First-principles data

DFT-HSE06 predicts that Mn on Ga's site next to Sc on Ga's site in wurtzite GaN (P63mc) (charge -1, spin 5/2, about Cs symmetry, nucleus: Ga with 4 N at 1.91 to 1.96 Å, 3.21 Å from the atom with the most spin, mean of 4 alike) (remark: the isotropic part lacks core polarization) has a principal ⁶⁹Ga hyperfine value (smallest in size) of 8.84 MHz, a principal ⁶⁹Ga hyperfine value (middle in size) of 9.51 MHz and a principal ⁶⁹Ga hyperfine value (largest in size) of 11.0 MHz. DFT-HSE06 predicts that Mg on Ga's site next to Mg on Ga's site in zinc-blende GaP (F-43m) (charge -1, spin 1/2, about C2v symmetry, nucleus: Ga with 4 P at 2.35 to 2.37 Å, 5.97 Å from the atom with the most spin, mean of 2 alike) (remark: probably depends on the cell's size; rough, as it's sensitive to the k-mesh; the isotropic part lacks core polarization) has a principal ⁶⁹Ga hyperfine value (smallest in size) of -4.38 MHz, a principal ⁶⁹Ga hyperfine value (middle in size) of -18.0 MHz and a principal ⁶⁹Ga hyperfine value (largest in size) of -18.7 MHz. DFT-HSE06 gives a Ptᵢ center in GaAs (gallium(III) arsenide) (charge +1, spin 1/2, about C1 symmetry, nucleus: Ga with 4 As at 2.41 to 2.75 Å and 1 Pt at 2.49 Å, 2.75 Å from the atom with the most spin) (remark: the isotropic part lacks core polarization) a principal ⁶⁹Ga hyperfine value (smallest in size) of -25.4 MHz, a principal ⁶⁹Ga hyperfine value (middle in size) of -28.9 MHz and a principal ⁶⁹Ga hyperfine value (largest in size) of -38.4 MHz. DFT-HSE06 gives the (Ga_Si + Cuᵢ) complex in α-quartz silicon dioxide (charge -1, spin 1/2, about C1 symmetry, nucleus: Ga with 4 O at 1.77 to 1.85 Å, part of the defect, 2.82 Å from the atom with the most spin) (remark: this charge is never the stable one; the isotropic part lacks core polarization) a principal ⁶⁹Ga hyperfine value (smallest in size) of 6.74 MHz, a principal ⁶⁹Ga hyperfine value (middle in size) of 6.80 MHz and a principal ⁶⁹Ga hyperfine value (largest in size) of 7.58 MHz. DFT-HSE06 gives the (Ge_Ga + Oᵢ) complex in monoclinic gallia (charge 0, spin 1/2, on the Ga site with 4 O at a mean 1.84 Å, about C1 symmetry, nucleus: Ga with 5 O at 1.86 to 1.99 Å, 1.99 Å from the atom with the most spin) (remark: this charge is never the stable one; the isotropic part lacks core polarization) a principal ⁶⁹Ga hyperfine value (smallest in size) of -48.1 MHz, a principal ⁶⁹Ga hyperfine value (middle in size) of -54.1 MHz and a principal ⁶⁹Ga hyperfine value (largest in size) of -54.6 MHz. DFT-HSE06 predicts that the (F_C + Ga_Si) complex in 4H-silicon carbide (4H polytype, charge +1, spin 1/2, on the hexagonal site of Si and the quasi-cubic site of C, about C1 symmetry, nucleus: Ga with 3 C at 1.94 to 1.95 Å, part of the defect, 3.44 Å from the atom with the most spin) (remark: this charge is never the stable one; the isotropic part lacks core polarization) has a principal ⁶⁹Ga hyperfine value (smallest in size) of 20.0 MHz, a principal ⁶⁹Ga hyperfine value (middle in size) of 21.1 MHz and a principal ⁶⁹Ga hyperfine value (largest in size) of 74.0 MHz.